According to PBEsol, Ca<sub>2</sub>Os<sub>3</sub>B<sub>5</sub> (C2) (structure optimized with r2SCAN, axes chosen so that a > c > b) has a ρ×λ figure of merit (constant mean free path, from the isotropic average of the conductivity tensor) of 25.6 ×10⁻¹⁶ Ω m².